Crystal, Symmetry, Case, Method, Remark, Result
WSi2, I4/mmm, "C11b structure, under a constant hydrostatic pressure of 4 GPa, in shear on (110) along [1-11], other stresses relaxed, stress and strain counted from the hydrostatic state", DFT (r2SCAN), -, strain enthalpy ΔH at shear strain γ = 21% 325.0 meV atom⁻¹; strain enthalpy ΔH at shear strain γ = 24.5% 415.8 meV atom⁻¹; strain enthalpy ΔH at shear strain γ = 28% 505.9 meV atom⁻¹
CoSi2 (cobalt disilicide), Fm-3m, "fluorite structure, [100] tension at a constant hydrostatic pressure of 4 GPa, other stress components relaxed, stress and strain relative to the hydrostatic state", DFT (r2SCAN), "run without spin, though a magnetic state lies lower at the highest stress; past the first instability in r2SCAN", H(ε = 45%) − H(ε = 0) in tension 709.5 meV atom⁻¹; H(ε = 47.5%) − H(ε = 0) in tension 778.8 meV atom⁻¹; H(ε = 50%) − H(ε = 0) in tension 849.3 meV atom⁻¹; H(ε = 52.5%) − H(ε = 0) in tension 920.5 meV atom⁻¹; H(ε = 55%) − H(ε = 0) in tension 992.3 meV atom⁻¹; H(ε = 57.5%) − H(ε = 0) in tension 1064.2 meV atom⁻¹
Al (aluminum), Fm-3m, "stretched along [111] with all other stress components relaxed to a constant 2 GPa hydrostatic tension, stress and strain in excess of their hydrostatic values", DFT (r2SCAN), -, H(ε = 15%) − H(ε = 0) in tension 85.4 meV atom⁻¹
Rh, Fm-3m, "under a constant hydrostatic pressure of 8 GPa, in tension along [111], other stresses relaxed, stress and strain counted from the hydrostatic state", DFT (r2SCAN), "run without spin, though a magnetic state lies lower at the highest stress; past the first instability in r2SCAN", H(ε = 10%) − H(ε = 0) in tension 171.8 meV atom⁻¹; H(ε = 12.5%) − H(ε = 0) in tension 249.9 meV atom⁻¹; H(ε = 15%) − H(ε = 0) in tension 334.5 meV atom⁻¹; H(ε = 17.5%) − H(ε = 0) in tension 423.2 meV atom⁻¹; H(ε = 20%) − H(ε = 0) in tension 514.2 meV atom⁻¹; H(ε = 22.5%) − H(ε = 0) in tension 605.9 meV atom⁻¹
GaN (gallium nitride), P6_3mc, "wurtzite-type, uniaxial tension along [0001] superimposed on a constant 4 GPa hydrostatic pressure, other stresses relaxed, stress and strain excluding the hydrostatic preload", DFT (r2SCAN), -, H(ε = 15%) − H(ε = 0) in tension 247.9 meV atom⁻¹; H(ε = 16.2%) − H(ε = 0) in tension 280.9 meV atom⁻¹; H(ε = 17.5%) − H(ε = 0) in tension 312.8 meV atom⁻¹
AlN (aluminum nitride), P6_3mc, "wurtzite-type, uniaxial tension along [2-1-10] superimposed on a constant 8 GPa hydrostatic pressure, other stresses relaxed, stress and strain excluding the hydrostatic preload", DFT (r2SCAN), -, H(ε = 13.8%) − H(ε = 0) in tension 154.9 meV atom⁻¹; H(ε = 14.4%) − H(ε = 0) in tension 166.2 meV atom⁻¹; H(ε = 14.7%) − H(ε = 0) in tension 171.8 meV atom⁻¹
Mo, Im-3m, "under a constant hydrostatic pressure of 8 GPa, in shear on (112) along [-1-11], other stresses relaxed, stress and strain counted from the hydrostatic state", DFT (r2SCAN), -, strain enthalpy ΔH at shear strain γ = 19.2% 218.4 meV atom⁻¹; strain enthalpy ΔH at shear strain γ = 21% 248.3 meV atom⁻¹
GaAs (gallium arsenide), F-43m, "(111)[11-2] shear superimposed on a constant hydrostatic tensile stress of 2 GPa, other stress components relaxed, stress and strain relative to the hydrostatic state", DFT (r2SCAN), -, strain enthalpy ΔH at shear strain γ = 1.4% 0.6 meV atom⁻¹; strain enthalpy ΔH at shear strain γ = 3.5% 3.4 meV atom⁻¹; strain enthalpy ΔH at shear strain γ = 7% 12.9 meV atom⁻¹; strain enthalpy ΔH at shear strain γ = 10.5% 28.1 meV atom⁻¹; strain enthalpy ΔH at shear strain γ = 14% 48.0 meV atom⁻¹; strain enthalpy ΔH at shear strain γ = 17.5% 72.2 meV atom⁻¹